HSE06@PBE run on InGaSeTe (space group C2), (100) surface, 4.2 Å film finished: valence band maximum below the vacuum level = 5.7 eV
r²SCAN run on Zr₂S₂TeSe, isolated sheet finished: valence band maximum below the vacuum level = 5.6 eV
LDA run on CsTlClI (space group P4mm), (110) surface, 17.1 Å film finished: valence band maximum below the vacuum level = 5.1 eV
PBE run on (1 1 0) mercury(II) telluride surface (space group F-43m), 9.4 Å film finished: valence band maximum below the vacuum level = 5.0 eV; vs observed: HgTe (F-43m): ionisation energy 5.5 eV (photoelectric threshold)
LDA run on Sn2S3Se (space group Pmn21), sheet, 1 layer (remark: doubtful) finished: valence band maximum below the vacuum level = 6.4 eV
PBE0@PBE run on (0 1 0) ordered Hf₀.₅Zr₀.₅O₂ surface (space group Pmmn), 5.4 Å film finished: valence band maximum below the vacuum level = 6.2 eV
HSE06@PBE run on (11-20) wurtzite Si₀.₅Ge₀.₅ surface (space group P6₃mc), 7.8 Å film, hydrogen-capped finished: valence band maximum below the vacuum level = 5.1 eV
PBEsol run on wurtzite AlP (space group P63mc), (11-20) surface, 7.7 Å film finished: valence band maximum below the vacuum level = 5.9 eV